Computed values

According to a symmetry test for polarity (on r2SCAN's structure), F8Ge3 [No. 12] has an ideal switching field of 0.0 MV/cm.

At the a symmetry test for polarity (on r2SCAN+rVV10's structure) level, INb2Te6 [No. 14] shows an ideal switching field of 0.0 MV/cm.

At the a switching path (energies and Berry phases in r2SCAN+rVV10) level, CaF6Sn2 [No. 42] shows an ideal switching field of 15.8 MV/cm.

According to a switching path (energies and Berry phases in r2SCAN+rVV10), Li2NaNbSe4 [No. 5] has an ideal switching field of 26.7 MV/cm.

At the a switching path (energies and Berry phases in r2SCAN+rVV10) level, GaHO2 [No. 160] shows an ideal switching field of 7.6 MV/cm.

At the a switching path (energies and Berry phases in r2SCAN+rVV10) level, BiMgNa [No. 186] shows an ideal switching field of 13.5 MV/cm and an ideal switching field over the depolarising field P/ε0 of 5.62 %.

At the a symmetry test for polarity (on r2SCAN's structure) level, LiUSiO5 [Pnma] shows an ideal switching field of 0.0 MV/cm.

According to a switching path, Ti3Sn4Ge2F24 [P21/c] has an ideal switching field of 0.0 MV/cm.

According to a symmetry test for polarity (on r2SCAN's structure), BaF22Sb2Xe5 [No. 69] has an ideal switching field of 0.0 MV/cm.

According to a switching path (energies and Berry phases in r2SCAN+rVV10), Br3NbO [No. 5] has an ideal switching field of 2.2 MV/cm.

According to a switching path (energies and Berry phases in r2SCAN+rVV10), CoHO2 [No. 160] has an ideal switching field of 2.9 MV/cm.

According to a switching path (energies and Berry phases in r2SCAN+rVV10), NaNbO3 [No. 161] has an ideal switching field of 3.6 MV/cm.